* FeO (Fm-3m), no spin: r²SCAN+U E<sub>form</sub> -0.6 eV per atom [experiment: FeO (Fm-3m): formation enthalpy -271.9 kJ/mol (298 K)]
* BeCN<sub>2</sub> (I-4m2, tetragonal): DFT (r2SCAN) E<sub>form</sub> -0.5 eV per atom
* PbBi<sub>2</sub>Se<sub>4</sub> (R-3m, rhombohedral): rev-vdW-DF2 average volume per atom 29 A^3/atom
* AuAlS<sub>2</sub> (P6<sub>3</sub>/mmc, hexagonal): DFT (r2SCAN) average volume per atom 19 A^3/atom
* RbMgPO4·6H2O (Pmn21): r²SCAN+rVV10 magnetic moment per atom 0.0 μB/atom
* FeNbI<sub>6</sub> (P-31m, trigonal): r²SCAN+U+rVV10 theoretical density 5.20 g/cm^3
* CeCrFeB<sub>6</sub> (Imm2, orthorhombic), spin polarization neglected: DFT (r2SCAN) E<sub>form</sub> -0.5 eV per atom
* HfWN (P4/nmm, tetragonal): DFT (r2SCAN) E<sub>form</sub> -1.2 eV per atom
* Cs2WO4 (Pnma): HSEsol calculated energy gap 6.3 eV
* MnFeW<sub>2</sub>O<sub>8</sub> (P2/c, monoclinic): r²SCAN+U magnetic moment per atom 0.1 μB/atom
* NaInP<sub>2</sub> (P2<sub>1</sub>, monoclinic): r²SCAN+rVV10 rigidity modulus 14 GPa, modulus of elasticity 37 GPa
* Mn2RhIn (I4/mmm): DFT (r2SCAN) theoretical density 8.56 g/cm^3, energy of cohesion 3.84 eV per atom, N(E<sub>F</sub>) 0.436 per eV per atom
* NaAlC (F-43m, cubic): DFT (r2SCAN) theoretical density 2.68 g/cm^3, decomposition energy (negative if stable) 701 meV per atom, energy of cohesion 3.52 eV per atom
* AgRuF<sub>6</sub> (R-3, rhombohedral): r²SCAN+rVV10 magnetic moment per atom 0.0 μB/atom
* ScBC<sub>5</sub> (Pmc2<sub>1</sub>, orthorhombic): DFT (PBE) theoretical density 3.02 g/cm^3, decomposition energy (negative if stable) 69 meV per atom, energy of cohesion 7.29 eV per atom, N(E<sub>F</sub>) 0.14 per eV per atom
* CrVCl<sub>6</sub> (R-3, rhombohedral): DFT (PBE) theoretical density 3.04 g/cm^3, decomposition energy (negative if stable) 123 meV per atom, energy of cohesion 3.38 eV per atom
* Cs<sub>4</sub>Sn<sub>3</sub>Br<sub>12</sub> (R-3m, rhombohedral): r²SCAN+rVV10 average volume per atom 37 A^3/atom
* PrPt3In5 (Amm2): DFT (r2SCAN) E<sub>form</sub> -0.7 eV per atom
* YbBrF (P4/nmm, tetragonal): hybrid DFT (HSE06) calculated energy gap 3.0 eV
* Cs2NiSnBr6 (Fm-3m): r²SCAN+rVV10 maximum magnetic moment on an individual atom 1.45 μB, μ<sub>0M</sub> 0.00 T, magnetic energy difference ΔE = E<sub>other</sub> − E<sub>FM</sub> (lowest-energy other order) -74 meV per magnetic atom
* CoO<sub>2</sub> (P-31m, trigonal): r²SCAN+rVV10 maximum magnetic moment on an individual atom 0.45 μB, μ<sub>0M</sub> 0.47 T, spin polarization ratio at the Fermi energy (absolute value) 100 %, magnetic energy difference ΔE = E<sub>other</sub> − E<sub>FM</sub> (lowest-energy other order) 54 meV per magnetic atom
* beta2-Na2ThF6: r²SCAN+rVV10 theoretical density 5.66 g/cm^3, decomposition energy (negative if stable) -36 meV per atom, energy of cohesion 5.43 eV per atom
* Sc3Hg4Si (Immm): DFT (r2SCAN) E<sub>form</sub> -0.3 eV per atom
* Li<sub>5</sub>NS (P4/mmm, tetragonal): hybrid DFT (HSE06) calculated direct band gap 3.73 eV